First-principles data

PBE+D3(BJ) gives a neutral selenium antisite on the molybdenum site (Se_Mo) in ordered W0.5Mo0.5Se2 (#187) (24 atoms per supercell, pure elements as reference) a ΔE_f of 5.09 eV. DFT-r2SCAN predicts that a neutral scandium vacancy defect (v_Sc) in ordered Sc0.5Ga0.5N (#156) (36 atoms per supercell, pure elements as reference) has a ΔE_f of 10.06 eV. optB88-vdW gives a neutral Sr vacancy in SrAu2O4 (I41/a) (28-atom cell, from the pure elements) (remark: doubtful: it includes the strain energy of another functional's geometry) a ΔE_f of 10.83 eV. DFT-PBE gives a neutral tin antisite on the sulfur site (Sn_S) in a sheet of HfSnS2Se2 (36 atoms per supercell, pure elements as reference) (remark: doubtful: it includes the strain energy of another functional's geometry) a ΔE_f of 0.94 eV. SevenNet-0 (machine-learned potential) predicts that a neutral molybdenum antisite on the niobium site (Mo_Nb) in NbMoN2 (#187) (48 atoms per supercell, pure elements as reference) has a ΔE_f of 0.31 eV. DFT-PBE predicts that a neutral Ir vacancy (8-fold site) in Mg2Ir4GaSb (R-3m) (32-atom cell, from the pure elements) has a ΔE_f of -0.05 eV. optB88-vdW predicts that a neutral O interstitial in Ge3Si2C (P3m1) (24-atom cell, from the pure elements) (remark: doubtful: it includes the strain energy of another functional's geometry) has a ΔE_f of -3.16 eV. DFT (LDA) predicts that a neutral gold antisite on the lead site (Au_Pb) in Au2PbP2 (#63) (30 atoms per supercell, pure elements as reference) (remark: doubtful: it includes the strain energy of another functional's geometry) has a ΔE_f of 0.81 eV. DFT (LDA) gives a neutral S vacancy (next to 2 Nb and 1 W) in a sheet of NbWReS6 (27-atom cell, from the pure elements) (remark: doubtful: it includes the strain energy of another functional's geometry) a ΔE_f of 3.41 eV. PBE+D3(BJ) predicts that a neutral sulfur vacancy defect (v_S) (site 3 of 3) in ordered MoSeTe0.25S0.75 (#8) (24 atoms per supercell, pure elements as reference) has a ΔE_f of 3.44 eV. RPBE gives a neutral indium vacancy defect (v_In) in ordered In0.5Ga0.5N (#26) (32 atoms per supercell, pure elements as reference) (remark: doubtful: it includes the strain energy of another functional's geometry) a ΔE_f of 5.13 eV. MACE-MPA-0+D3(BJ) (machine-learned potential) predicts that a neutral oxygen vacancy defect (v_O) in hafnium dioxide (#137) (48-atom supercell, O-rich conditions) has a ΔE_f of 4.28 eV. MACE-MPA-0 (machine-learned potential) predicts that a neutral calcium antisite on the copper site (Ca_Cu) (site 1 of 3) in ordered Sr0.5Ca0.5Cu5 (#191) (36 atoms per supercell, pure elements as reference) has a ΔE_f of 1.43 eV. DFT (LDA) gives a neutral carbon vacancy defect (v_C) in Nb3C2I (#164) (24 atoms per supercell, pure elements as reference) (remark: doubtful: it includes the strain energy of another functional's geometry) a ΔE_f of 1.60 eV. DFT-PBEsol gives a neutral magnesium vacancy defect (v_Mg) in ordered Mg0.5Zn0.5SiN2 (#7) (32 atoms per supercell, pure elements as reference) a ΔE_f of 6.44 eV. SevenNet-l3i5 (machine-learned potential) predicts that a neutral gallium vacancy defect (v_Ga) (site 4 of 4) in ordered Ga0.8Al0.2As (#160) (40 atoms per supercell, pure elements as reference) has a ΔE_f of 2.14 eV.